Simulation summary

Crystal; System; Functional; Remark; Result
amorphous Nb30Cu20Ni20Ti15Zr15; -; DFT (r2SCAN); "a learned potential made the glass; this method failed its lab check"; "total thermal conductivity at 300 K 5.53 W/(m K); electronic thermal conductivity at 300 K 4.82 W/(m K); vibrational thermal conductivity at 300 K 0.72 W/(m K)"
amorphous Al25Hf12.5O62.5; Ni_Al, site-mean value, Fermi energy at the valence band edge, chemical potentials from face-centered cubic nickel and face-centered cubic aluminum; DFT (r2SCAN); "the same calculation in HSE06 failed its lab check; a learned potential made the glass"; "formation energy (charge +1) 5.72 eV; formation energy (charge 0) 6.19 eV; formation energy (charge -1) 7.73 eV; formation energy (charge -2) 11.69 eV"
amorphous Zr16.67Si16.67O66.67; N_i, average over sites; hybrid DFT (HSE06); "this method missed its lab check; a learned potential made the glass"; "vertical level above valence band (charge -1 to 0) 0.87 eV; vertical level below conduction band (charge -1 to 0) 4.69 eV; vertical level above valence band (charge -2 to -1) 0.82 eV; vertical level below conduction band (charge -2 to -1) 4.74 eV; vertical level above valence band (charge -2 to -3) 4.85 eV; vertical level below conduction band (charge -2 to -3) 0.72 eV"
amorphous 52B2O3-22P2O5-18Al2O3-8Li2O (mol%); -; DFT (r2SCAN); a learned potential made the glass; static dielectric constant 4.381
amorphous In54Zn34Si6Sn6 oxide; -; r2SCAN+rVV10; a learned potential made the glass; density 6.21 g/cm³
amorphous Zr57Ir26Ta17; -; DFT (r2SCAN); "a learned potential made the glass; this method failed its lab check"; total thermal conductivity (600 K) 9.76 W/(m K)
amorphous 54GeO2-26SiO2-20TiO2 (mol%); -; r2SCAN+rVV10; a learned potential made the glass; "Cahill-Pohl minimum thermal conductivity at 300 K 0.81 W/(m K); Cahill-Pohl minimum thermal conductivity at high temperature 0.88 W/(m K); longitudinal speed of sound 4.44 km/s; transverse speed of sound 2.57 km/s"
amorphous 90.3SiO2-7.2TiO2-2.6Al2O3 (mol%); -; r2SCAN+rVV10; a learned potential made the glass; "Cahill-Pohl minimum thermal conductivity at 300 K 1.0 W/(m K); Cahill-Pohl minimum thermal conductivity at high temperature 1.2 W/(m K); longitudinal speed of sound 5.76 km/s; transverse speed of sound 3.44 km/s"